First-principles data

| crystal | symmetry | theory | result |
|---|---|---|---|
| Cs5I4Cl | Immm | r²SCAN+rVV10 | electron DOS mass m_de 0.37 m_e; electron effective density of states (Nc) at 300 K 5.7e+18 cm^-3; splitting between the lowest and second-lowest conduction bands 0.41 eV; hole effective mass m_p* 2.5 m_e; hole DOS mass m_dh 6.1 m_e; VB effective density of states at 300 K 3.8e+20 cm^-3 |
| SrB2S4 | I4/m | DFT-r2SCAN | electron DOS mass m_de 0.77 m_e; electron effective density of states (Nc) at 300 K 1.7e+19 cm^-3; splitting between the lowest and second-lowest conduction bands 0.22 eV; hole effective mass m_p* 1.1 m_e; hole DOS mass m_dh 2.9 m_e; VB effective density of states at 300 K 1.2e+20 cm^-3 |
| potassium cadmium telluride (K2Cd3Te4) | Pnma | r²SCAN+rVV10 | electron DOS mass m_de 0.19 m_e; electron effective density of states (Nc) at 300 K 2.1e+18 cm^-3; splitting between the lowest and second-lowest conduction bands 0.54 eV; hole effective mass m_p* 1.4 m_e; hole DOS mass m_dh 1.6 m_e; VB effective density of states at 300 K 5.1e+19 cm^-3 |
| CoAsP | P21/c | DFT-r2SCAN | electron DOS mass m_de 2.5 m_e; electron effective density of states (Nc) at 300 K 1e+20 cm^-3; splitting between the lowest and second-lowest conduction bands 0.00 eV; hole effective mass m_p* 0.61 m_e; hole DOS mass m_dh 1.1 m_e; VB effective density of states at 300 K 2.8e+19 cm^-3 |
| cesium sodium copper fluoride (Cs2NaCuF6) | Fm-3m | DFT-r2SCAN | electron DOS mass m_de 6.8 m_e; electron effective density of states (Nc) at 300 K 4.4e+20 cm^-3; spacing of the two lowest conduction bands in the spin channel of the CBM 0.03 eV; hole effective mass m_p* 14 m_e; hole DOS mass m_dh 12 m_e; VB effective density of states at 300 K 1.1e+21 cm^-3 |
| SnAt2 | P63mc | r²SCAN+rVV10 | electron DOS mass m_de 0.23 m_e; electron effective density of states (Nc) at 300 K 2.7e+18 cm^-3; splitting between the lowest and second-lowest conduction bands 0.39 eV; hole effective mass m_p* 0.55 m_e; hole DOS mass m_dh 0.60 m_e; VB effective density of states at 300 K 1.2e+19 cm^-3 |
| antiferroelectric NH4H2PO4 | - | r²SCAN+rVV10 | electron DOS mass m_de 0.55 m_e; electron effective density of states (Nc) at 300 K 1e+19 cm^-3; splitting between the lowest and second-lowest conduction bands 1.95 eV; hole effective mass m_p* 11 m_e; hole DOS mass m_dh 14 m_e; VB effective density of states at 300 K 1.4e+21 cm^-3 |
| C24H26N4O4 | P-1 | r²SCAN+rVV10 | electron DOS mass m_de 12 m_e; electron effective density of states (Nc) at 300 K 1e+21 cm^-3; splitting between the lowest and second-lowest conduction bands 0.66 eV; hole effective mass m_p* 15 m_e; hole DOS mass m_dh 13 m_e; VB effective density of states at 300 K 1.1e+21 cm^-3 |
| lithium rhenium hydride (Li2ReH9) | Cm | DFT-r2SCAN | electron DOS mass m_de 4.5 m_e; electron effective density of states (Nc) at 300 K 2.4e+20 cm^-3; splitting between the lowest and second-lowest conduction bands 0.32 eV; hole effective mass m_p* 6.1 m_e; hole DOS mass m_dh 8.0 m_e; VB effective density of states at 300 K 5.7e+20 cm^-3 |
| barium gold phosphide (Ba2AuP) | Fm-3m | r²SCAN+rVV10 | electron DOS mass m_de 0.84 m_e; electron effective density of states (Nc) at 300 K 1.9e+19 cm^-3; splitting between the lowest and second-lowest conduction bands 0.81 eV; hole effective mass m_p* 0.37 m_e; hole DOS mass m_dh 1.8 m_e; VB effective density of states at 300 K 5.9e+19 cm^-3 |
| aluminum tin fluoride (AlSnF5) | Immm | DFT-r2SCAN | electron DOS mass m_de 1.4 m_e; electron effective density of states (Nc) at 300 K 3.9e+19 cm^-3; splitting between the lowest and second-lowest conduction bands 1.66 eV; hole effective mass m_p* 3.0 m_e; hole DOS mass m_dh 13 m_e; VB effective density of states at 300 K 1.2e+21 cm^-3 |
| cesium magnesium vanadium oxide (CsMgVO4) | P21/m | DFT-r2SCAN | electron DOS mass m_de 5.3 m_e; electron effective density of states (Nc) at 300 K 3e+20 cm^-3; splitting between the lowest and second-lowest conduction bands 0.17 eV; hole effective mass m_p* 3.5 m_e; hole DOS mass m_dh 8.4 m_e; VB effective density of states at 300 K 6.1e+20 cm^-3 |